DFT results

r2SCAN ΔSCF gives the H_i–C_Si center in beta-Si3N4 (charge -1, atom: N with 2 Si at 1.62 Å, 1.8 Å from the defect) (remark: such values missed their lab check) a core-level N 1s binding-energy shift (relative to the same site in the perfect crystal) of -3.13 eV, a core-level N 1s binding-energy shift (relative to the mean over N's sites in the perfect crystal) of -3.43 eV, an initial-state part of the N 1s shift (relative to the same site in the perfect crystal) of -2.98 eV and a final-state (screening) part of the N 1s shift (relative to the same site in the perfect crystal) of -0.15 eV.
r2SCAN ΔSCF on r2SCAN+rVV10 geometries predicts that an N atom (in a molecule with no bond to the surface; bonded to 2 C and Ta; accepting an H bond from O) of intact adsorbed Ta(NMe2)5 on am-SiO2 with a surface OH concentration of 4.1 per nm² (coverage 0.69 per nm²) (remark: not checked against measurements; one small patch, and a learned potential made the glass; the surface is metastable, as it has a lower form; at best metastable, as a reacted form is lower) has a core-level N 1s binding-energy shift (relative to N bonded to 2 C and Ta in gaseous Ta(NMe2)5, 1.45, 1.45 and 1.98 Å from its heavy neighbours) of 0.38 eV, an initial-state part of the N 1s shift (relative to N bonded to 2 C and Ta in gaseous Ta(NMe2)5, 1.45, 1.45 and 1.98 Å from its heavy neighbours) of 0.88 eV and a final-state (screening) part of the N 1s shift (relative to N bonded to 2 C and Ta in gaseous Ta(NMe2)5, 1.45, 1.45 and 1.98 Å from its heavy neighbours) of -0.50 eV.
r2SCAN ΔSCF on r2SCAN+rVV10 geometries predicts that an N atom (bonded to 3 Ru of the surface) of adsorbed atomic N on Ru(0001) with one hcp-bound O atom per four top-layer Ru atoms (2×2 periodicity) (coverage 0.99 per nm²) (remark: not checked against measurements) has a core-level N 1s binding-energy shift (relative to N bonded to 3 H in gaseous NH3, after adding the adsorbate-free surface's work function) of -3.45 eV, an initial-state part of the N 1s shift (relative to N bonded to 3 H in gaseous NH3, after adding the adsorbate-free surface's work function) of 2.45 eV and a final-state (screening) part of the N 1s shift (relative to N bonded to 3 H in gaseous NH3, after adding the adsorbate-free surface's work function) of -5.90 eV.
HSE06 ΔSCF on r2SCAN+rVV10 geometries predicts that an N atom (in C2H6HfN; bonded to 2 C and Hf) of the adsorbed product of the step O-H* + (O)2Hf(NMe2)2* → (O)3Hf(NMe2)* + HNMe2 (earlier: Hf(NMe2)4 binds at O-H and loses NMe2 as HNMe2, then the grafted group loses NMe2 as HNMe2 to another O-H) on (-111)-oriented monoclinic HfO2 after surface hydroxylation (2.3 × 10¹⁴ terminal and 2.3 × 10¹⁴ bridging OH groups/cm²) (coverage 0.76 per nm²) (remark: not checked against measurements; the product may have lower forms) has a core-level N 1s binding-energy shift (relative to N bonded to 2 C and Hf in gaseous Hf(NMe2)4) of -0.48 eV.